Computed values

Compound, Symmetry, Case, Method, Remark, Result
hexagonal TiSiC2, #186, "substitutional antimony on the titanium site, 25% Sb substitution", GGA-PBEsol, doubtful, mean distance from the doped site to its 4 nearest neighbours 2.167 Å
orthorhombic Cs3Rb3Cl3IBr2, #35, "(0 1 0) surface, 8.7 Å thin film", r²SCAN, -, ionization potential 5.36 eV
FeB-type TiSi, -, -, AM05, -, density of states within about 0.2 eV of the Fermi level 0.315 states/eV per atom
trigonal In2GaNAs2, #156, "neutral antisite nitrogen on the arsenic sublattice (next to 4 In), 24-atom simulation cell, with respect to the elemental phases", GGA-PBE, -, formation energy 0.86 eV